DFT results

[DFT-r2SCAN] MnGe (space group P63/mmc): orbital-resolved DOS at E_F for Mn 3d (eV⁻¹ per Mn atom) = 0.23, orbital-resolved DOS at E_F for Ge 4s (eV⁻¹ per Ge atom) = 0.038, orbital-resolved DOS at E_F for Ge 4p (eV⁻¹ per Ge atom) = 0.23
[DFT-r2SCAN] Mg2LaSr (space group No. 123): mean Bader basin volume V_Bader of Sr = 25.3 Å³, mean Bader basin volume V_Bader of La = 34.5 Å³, mean Bader basin volume V_Bader of Mg = 38.7 Å³
[r²SCAN+rVV10] Y8Ge3BiTe4 (space group No. 166): abs. cross section per particle volume (small sphere in water, 400–700 nm) = 14 μm²/μm³, abs. cross section per particle volume (small sphere in water, 700–1350 nm) = 3.7 μm²/μm³
[r²SCAN+rVV10] CsSrInBr6 (space group P312): E_above_hull = 74 meV atom⁻¹, cohesive energy E_c = 3.26 eV per atom, density ρ = 3.64 g/cm^3
[DFT-r2SCAN] IrSnSr2O6 (space group No. 14): electron effective mass m* = 8.50 m0
[DFT-r2SCAN] Al3Au2CuZr3 (space group No. 189): wavelength of the dip in reflectivity = 520 nm, reflectance R(λ_dip) = 52 %
[DFT-r2SCAN] Sn2La5As (space group No. 140): ω_p = 1.76 eV, Fermi velocity v_F (rms) = 2.13 ×10⁵ m/s, ρ·λ = 37.0 ×10⁻¹⁶ Ω m², lowest Drude plasma frequency = 1.70 eV, Drude plasma energy (maximum over directions) = 1.78 eV, product of resistivity and electron mean free path along the most favourable axis = 35.2 ×10⁻¹⁶ Ω m²
[DFT-r2SCAN] Mo4WNb (space group No. 65): unscreened free-carrier plasma energy ħω_p = 7.29 eV, smallest principal value of unscreened ħω_p = 7.23 eV, lowest-energy plasmon = 10.95 eV, LSPR quality factor −ε′/ε″ (λ = 633 nm) = 0.05, solar absorptance at zero transmittance = 34 %, visible transmittance T_vis at a film thickness of 10 nm = 16 %